formula; symmetry; case; functional; remark; result
amorphous In-Ga-Zn oxide (In:Ga:Zn = 1:1:4); -; "O atom (bonded to 1 In, 1 Ga and 1 Zn; 3.08 Å from the defect) at interstitial H (charge -1; as H on metal; nearest metals In at 1.8 Å, Ga at 2.4 Å, Zn at 2.6 Å, Zn at 2.7 Å and Ga at 3.3 Å)"; DFT (r2SCAN); "not checked against measurements; a learned potential made the glass; usually not the lowest form at this charge; without the cell's charged background, about 0.2 eV higher per unit of positive charge; with the core hole its sign may differ"; "ΔE_B(O 1s, initial state) with respect to the pristine-film O average -0.54 eV; initial-state ΔBE(O 1s) vs. the same atom without the defect -0.16 eV"
reaction CH2* + O* → CH* + OH* on the Rh(111) surface; -; -; optB88-vdW//rev-vdW-DF2; not checked against measurements; reaction energy for separately adsorbed reactants and products -0.30 eV
clean Ru(0001) surface versus an a-TiO2 surface with 4.1 OH groups per nm²; -; "initial uptake of tricarbonyl(trimethylenemethane)ruthenium after the inhibitor butanal (100 Pa; a layer with a one-molecule gap in each cell wherever it stays), p_precursor = 10 Pa"; transition-state theory on rev-vdW-DF2//r2SCAN+rVV10 (no better than guessing on published processes); "this method missed its lab check on sticking probabilities; first steps on ideal surfaces, not a film's selectivity; one patch of a glass that a learned potential made; the limits are for a further step that takes 1 s or no time; this approach missed its lab check on selectivity; uptake on Ru(0001) is rough; uptake on TiO2 is rough"; "log10 uptake-rate ratio, Ru(0001) over TiO2, at 350 °C (lower bound) 4.2; upper limit of log10 of the uptake rate on Ru(0001) over that on TiO2 at 350 °C 6.7"
amorphous multicomponent oxide with In, Ga and Zn cations in a mole ratio of 1:3:6; -; Zn atom (bonded to 3 O at 1.86 to 2.01 Å), quenched structure 1, no defects; HSE06 on r2SCAN geometries; "such values missed their lab check; a learned potential made the glass"; C_Q(⁶⁷Zn) 45.8 MHz
bare ruthenium(0001); -; "reaction [C4H7O]* + MoCl5 → Cl* + [C4H7O]MoCl4* at a full inhibitor layer of butanal (bound by butanal → C4H7O* + ½ H2; 3.8 per nm²), 1.57 nm² slab cell, gas phase at 10 Pa"; transition-state theory on r2SCAN+rVV10; "not checked against measurements; from a constrained structure, not a true saddle; the adsorbed precursor is ionized, so this holds only at about one per cell; the rate leaves out the wait in a deeper state, so may be far too fast; the top may be a constrained point on the way into the layer; with estimated vibrations"; "log10 of the net rate per site in s⁻¹ at 250 °C, ignoring competing reactions 4.1; log10 of the net rate per site in s⁻¹ at 400 °C, ignoring competing reactions 4.1; log10 of the net rate per site in s⁻¹ at 550 °C, ignoring competing reactions 4.0"
wurtzite AlN alloyed with Y at 41.7% of the cation sites; -; unstressed single-domain crystal, disorder represented by a single Al28Y20N48 quasirandom cell; r2SCAN+rVV10; -; "frozen-ion piezoelectric stress coefficient e33 -0.51 C/m2; ionic contribution to the piezoelectric coefficient e33 2.82 C/m2; clamped-ion elastic constant C33 328 GPa"
amorphous multicomponent oxide with In, Ga and Zn cations in a mole ratio of 1:4:1; -; "Ga atom (neighbours O at 1.88, 1.95, 1.96 and 2.21 Å; H at 1.53 Å; nearest metal Ga at 3.05 Å; 1.53 Å from the defect) at an O vacancy holding two H (charge 0; as two H on metals; the missing O was bonded to 1 In and 2 Ga; nearest metals Ga at 2.1 Å, Ga at 2.4 Å, In at 2.5 Å, Ga at 2.9 Å and Ga at 3.3 Å)"; DFT (r2SCAN); "not checked against measurements; a learned potential made the glass; with the core hole its sign may differ"; "ΔE_B(Ga 1s, initial state) with respect to the pristine-film Ga average -0.44 eV; initial-state ΔBE(Ga 1s) vs. the same atom without the defect -0.41 eV"
C; Fd-3m; Cr migration by the interstitial mechanism, path: the lowest for long-range travel, charge 0; DFT (PBEsol); -; migration barrier E_m 3.40 eV
gaseous SiCl3(NCO); -; name: trichloro(isocyanato)silane; ωB97M-V//ωB97X-D3(BJ); -; energy of the relaxed cation relative to the cation at the neutral geometry -0.43 eV
α-aluminum(III) oxide; R-3c, #167; substitutional Ga impurity at the Al site (GaAl), charge state q = 0; PBEsol (partly with r2SCAN force constants) + T-matrix; not checked against measurements; phonon-scattering resonance frequency f_res 5.5 THz
an extra K atom in amorphous SiOₓ with x = 1.5; -; Fermi level at mid-gap; PBEsol on r2SCAN geometries; "not checked against measurements; the glass is a bond-switching model"; equilibrium charge state 1 e
4H-SiC; P63mc; O migration by the interstitial mechanism, path: the lowest for long-range travel within one plane, charge 0; DFT (r2SCAN); "a rival form or path lies close; not checked against measurements"; "migration barrier at a hydrostatic volumetric strain of -1.5% 2.891 eV; migration barrier at a hydrostatic volumetric strain of +1.5% 2.867 eV; migration barrier E_m (ε_biaxial = -2%, (001) plane) 3.542 eV; migration barrier E_m (ε_biaxial = +2%, (001) plane) 2.286 eV; E_m under [100] uniaxial stress at -1% strain (most favourable orientation) 3.022 eV; E_m under [100] uniaxial stress at +1% strain (most favourable orientation) 2.746 eV"
H2/monoclinic ZrO2(-111) adsorption system, bare surface; -; molecular adsorption, coverage 0.75 nm⁻²; ωB97M-V//r2SCAN+rVV10; -; ΔE_ads (negative means binding) -0.20 eV
a (001) superlattice of rutile TiO2 and HfO2; -; 2 and 1 cation planes in turn, stress-free, space group P21/c, the ideal rutile cell's axes a ≤ b; DFT (PBEsol); "the same calculation in r2SCAN+rVV10 missed its lab check; the rutile cell can't hold a distortion that may lower it; functionals give different space groups; undoped rutile TiO2 comes out much too soft"; "ω_soft (E ∥ a) 143 1/cm; soft-mode wavenumber along b 156 1/cm; c-axis soft-mode frequency 173 1/cm; soft-mode fraction of the ionic dielectric constant along a 0.75; soft-mode dielectric strength normalised to the sum over all polar phonons (E ∥ b) 0.70; fraction of the c-axis ionic permittivity due to the soft mode 0.62"
zinc monoxide (ZnO); -; substitutional Mn impurity at the Zn site (MnZn), charge +2, spin 3/2, about Cs symmetry, nucleus: Zn with 4 O at 1.93 to 2.13 Å, 3.32 Å from the atom with the most spin, mean of 2 alike; DD-PBE0 on HSE06 geometries; -; "C_Q(⁶⁷Zn) 25.6 MHz; site spin magnetisation (Voronoi-cell integration) 0.004 electrons"
In-Zn-O in the amorphous phase (In:Zn at. ratio 1:2); -; "O atom (bonded to 1 In and 3 Zn; 3.45 Å from the defect) at an O vacancy (charge +2; the missing O was bonded to 1 In and 3 Zn; nearest metals In at 2.3 Å, Zn at 2.4 Å, Zn at 2.5 Å, Zn at 2.7 Å and Zn at 3.3 Å)"; DFT (r2SCAN); "not checked against measurements; a learned potential made the glass; without the cell's charged background, about 0.2 eV higher per unit of positive charge; with the core hole its sign may differ"; "ΔE_B(O 1s, initial state) with respect to the pristine-film O average 0.49 eV; initial-state ΔBE(O 1s) vs. the same atom without the defect 0.00 eV"
bare cobalt(0001); -; "reaction CoCp2 → Co(C5H5)* + C5H5* (CoCp2 = bis(cyclopentadienyl)cobalt) at a full inhibitor layer of aniline (bound by aniline → C6H6N* + ½ H2; 2.0 per nm²), less one molecule per cell,, 1.47 nm² slab cell, gas phase at 10 Pa"; transition-state theory on r2SCAN+rVV10; "not checked against measurements; from a constrained structure, not a true saddle; with estimated vibrations"; "Arrhenius activation energy at 250 °C, relative to the adsorbed state 0.23 eV; lg(A/s⁻¹) for the forward reaction of the adsorbed reactant, T = 250 °C 11.2; common logarithm of the forward reaction rate coefficient (per second, from the adsorbed state) at 250 °C 9.0; log10 of the backward rate constant (s⁻¹) at 250 °C -3.7; log10 of the fraction of impinging molecules that react at 250 °C 0.0"
amorphous In-Ga-Zn oxide (In:Ga:Zn = 10:1:1); -; O atom (bonded to 4 In at 2.08 to 2.23 Å), defect-free, quenched sample 2; DFT (r2SCAN); "such values missed their lab check; a learned potential made the glass"; "¹⁷O C_Q 2.66 MHz; asymmetry parameter of the nuclear quadrupole interaction 0.72"
amorphous InGaZnO4; -; "O atom (bonded to 2 Ga and 2 Zn; to 1 Ga and 2 Zn without the defect; 3.22 Å from the defect) at an O vacancy (charge +2; the missing O was bonded to 3 In and 1 Ga; nearest metals Ga at 2.1 Å, In at 2.3 Å, In at 2.4 Å, In at 2.5 Å and Zn at 3.1 Å)"; HSE06 on r2SCAN geometries; "such values missed their lab check; a learned potential made the glass; includes a lasting rearrangement of the glass"; ¹⁷O C_Q 3.32 MHz
protonolysis reaction AlF3(g) + N2H4(g) → Al(NH2NH)F2(g) + HF(g); -; -; ωB97X-D3(BJ); -; "Δ_rS(298 K, 1 bar) -8.9 J/(mol K); reaction zero-point energy change ΔE_ZPE -8.2 kJ/mol"
gaseous pyrrole; -; "C atom (bonded to H and 2 C; one of 2 alike), molecule in vacuo"; r2SCAN ΔSCF on r2SCAN+rVV10 geometries; -; "C 1s BE (vs. E_vac, one-point calibration to experiment) 289.88 eV; ΔE_B(C 1s) relative to C bound to 4 H in CH4(g) -0.96 eV; initial-state contribution to the C 1s core-level shift relative to C bonded to 4 H in gas-phase CH4 0.10 eV; final-state contribution to the C 1s core-level shift relative to C bonded to 4 H in gas-phase CH4 -1.06 eV"
vacancy-compensated Mg-doped Pca2₁ ZrO2, Mg on 3.12% of cation sites and vacancies on 1.56% of O sites; -; (001) film, -3% biaxial strain, Zr31MgO63 SQS cell, single domain, axis 1 = long axis, axis 3 ∥ P (fluorite reference); DFT (LDA); "not checked against measurements; functionals disagree widely"; piezoelectric stress coefficient e33 -0.52 C/m2
amorphous SiO2 with 4.1 OH/nm²; -; "Mo(CO)6 adsorbed on a full inhibitor layer of benzotriazole (bound by benzotriazole + OH* → C6H4N3* + H2O; 2.1 per nm²), less one molecule per cell,, surface cell area 1.45 nm²"; transition-state theory on HSE06-D3(BJ)//r2SCAN+rVV10; "not checked against measurements; one patch of a glass that a learned potential made; the reference layer relaxed to a lower form; the slab has a lower form; with estimated vibrations"; "Arrhenius activation energy of molecular desorption at 250 °C 0.55 eV; log10 of the molecular desorption rate constant in s⁻¹ at 150 °C 9.8; log10 of the molecular desorption rate constant in s⁻¹ at 250 °C 11.1; log10 of the molecular desorption rate constant in s⁻¹ at 350 °C 12.0"
amorphous CaSi (a-CaSi); -; amorphized by a melt-quench cycle; LDA on PBEsol geometries; a learned potential made the glass; "density of states at the Fermi level 0.33 states/(eV atom); energy above the Cmcm crystal 0.213 eV/atom"
AlH(CH3)Br* ⟶ AlH(CH3)* + Br* at the Al-terminated (110) facet of γ-phase TiAl; -; -; harmonic transition-state theory on RPBE//rev-vdW-DF2; -; "log10 of the forward rate coefficient in s⁻¹ at 200 °C 11.0; log10 of the forward rate coefficient in s⁻¹ at 300 °C 11.3; log10 of the forward rate coefficient in s⁻¹ at 400 °C 11.5; 300 °C reverse rate constant per site at unit coverages, log10(k/s⁻¹) 11.7; log10 of the reactive sticking coefficient at 300 °C 0.0"
aqueous cleavage of the P-O bond of [PH(O)2-OPH(O)2]²⁻ by water; -; 3 additional explicit water molecules, pure water, direct pathway without an adduct, not the lowest path found; ωB97M-V/C-PCM//B3LYP-D4; "this method missed its lab check; continuum solvation is poor at so high a charge"; ΔG‡(25 °C, largest rise from reactants or any earlier minimum) 148.5 kJ/mol
gaseous ethoxytrimethylsilane (SiMe3(OEt)); -; O atom (bonded to C and Si), molecule in vacuo; HSE06 ΔSCF on r2SCAN+rVV10 geometries; -; "O 1s BE (vs. E_vac, one-point calibration to experiment) 537.30 eV; ΔE_B(O 1s) relative to O bound to 2 H in H2O(g) -2.60 eV"
gaseous GeH2(thf); -; name: dihydrido(tetrahydrofuran)germanium; binary-encounter-Bethe (BEB) theory on Hartree-Fock orbitals with an ωB97M-V threshold; not checked against measurements; "rate coefficient for ionization by electron impact (Maxwell–Boltzmann distribution, k_BT_e = 2 eV) 9.3e-16 m³/s; rate coefficient for ionization by electron impact (Maxwell–Boltzmann distribution, k_BT_e = 3 eV) 5.3e-15 m³/s; rate coefficient for ionization by electron impact (Maxwell–Boltzmann distribution, k_BT_e = 5 eV) 2.7e-14 m³/s; rate coefficient for ionization by electron impact (Maxwell–Boltzmann distribution, k_BT_e = 10 eV) 1.2e-13 m³/s"
Ni(Me-amd)2 adsorbed on Si-terminated NiSi2(111); -; Me-amd: N,N'-dimethylacetamidinate; detailed balance with unit sticking on optB88-vdW//rev-vdW-DF2; the same calculation in rev-vdW-DF2 missed its lab check on binding energies; "lg(k_des/s⁻¹) at T = 200 °C -21.4; lg(k_des/s⁻¹) at T = 300 °C -14.0; lg(k_des/s⁻¹) at T = 400 °C -8.8"
gaseous IrCp(CO)(PH3); -; -; ωB97M-V//PBE0-D3(BJ); -; ground-state 2S+1 1
α-moly disilicide; I4/mmm, #139; -; r2SCAN (VASP); not checked against measurements; "resistivity–mean free path product for transport along a, constant-λ approximation 64.9 ×10⁻¹⁶ Ω m²; ρλ along the c axis at constant λ 50.5 ×10⁻¹⁶ Ω m²; direction-averaged ρ₀λ product (constant mean free path approximation) 59.3 ×10⁻¹⁶ Ω m²"
the gas-phase reaction Se(vinyl)2 → SeH(vinyl) + C2H2; -; -; PBE0-D3(BJ)//ωB97M-V; not checked against measurements; ΔH‡ (298 K), one step 319.6 kJ/mol